Computed values

Within r²SCAN on HSE06 geometries, S at the N position in aluminum nitride (AlN) (charge 0, spin 1/2, about Cs symmetry, nucleus: N with 4 Al at 1.85 to 1.90 Å, 3.29 Å from the atom with the most spin) is found to have a quadrupolar coupling constant C_Q for nitrogen-14 of -0.18 MHz and a Voronoi spin population of the atom of 0.058 electrons.
N on B's site in BN in F-43m (charge +1, spin 1/2, about C3v symmetry, nucleus: N with 3 B at 1.51 Å, with the most spin) was studied in r²SCAN on HSE06 geometries, where its quadrupolar coupling constant C_Q for nitrogen-14 equals 1.13 MHz and its Voronoi spin population of the atom equals 0.547 electrons.
Within r²SCAN on HSE06 geometries, interstitial Au in wurtzite GaN in P63mc (charge 0, spin 1/2, about C1 symmetry, nucleus: N with 4 Ga at 1.93 to 1.98 Å, 3.08 Å from the atom with the most spin) (remark: the sign means little, as η is near 1) is found to have a quadrupolar coupling constant C_Q for nitrogen-14 of -0.47 MHz.